DFT results

We ran r²SCAN on the (101) facet of NbSn [Pnma, No. 62] and found that its WF is 4.55 eV.

We ran vdW-DF3-opt2 on the (001) facet of Nb3Te2 [I4/mmm, No. 139] and found that its WF is 4.08 eV.

We ran r²SCAN on the (11-21) facet of TmCo6Si4 [P-6m2, No. 187] and found that its WF is 4.42 eV.

When the (110) facet of Cu2SeBr [I-42d, No. 122] is calculated with r2SCAN+rVV10, the WF is 5.68 eV.

We ran r²SCAN on the (310) surface of Ti2Ga2Al [P4/m] and found that its WF is 4.14 eV.

When the (013) facet of Co2CuGe2 [Pmma, No. 51] is calculated with r²SCAN, the WF is 4.70 eV.

We ran r²SCAN on the (021) facet of β-TiCu3 and found that its WF is 4.42 eV.

We ran r²SCAN on the (100) surface of Fe5Si2B [I4/mcm] and found that its WF is 4.64 eV.

When the (10-11) facet of Ti15TaS32 [R-3m, No. 166] is calculated with r²SCAN, the WF is 5.78 eV.

We ran r²SCAN on the (110) facet of Fe2Al3Si [P4mm, No. 99] and found that its WF is 4.52 eV.

When the (332) facet of Zr4CuGe [I422, No. 97] is calculated with r²SCAN, the WF is 3.89 eV.

We ran r²SCAN on the (110) facet of Zr3In [Pm-3m, No. 221] and found that its WF is 3.92 eV.